Calculated properties

aqueous-phase Si–Si bond scission by water (aided by HF) in the Si(SiH3)F2-SiH3 cluster model of Si, 3 additional explicit water molecules, 1 M etchant, associative mechanism by DLPNO-CCSD(T)/CBS//B3LYP-D4 plus ωB97M-V/SMD solvation (remark: this method missed its lab check) -> largest free energy barrier at 25 °C measured from the reactants or any preceding minimum 111.1 kJ/mol, log10 of the pseudo-first-order Eyring rate constant per bond in s⁻¹ at 25 °C and 1 mol/L etchant -6.7
wurtzite BeO [P63mc, hexagonal], O vacancy, charge 0, atom: O with 4 Be at 1.64 to 1.66 Å, 2.7 Å from the defect by PBEsol ΔSCF on r²SCAN geometries (remark: such values missed their lab check) -> O 1s BE shift vs. pristine crystal -0.07 eV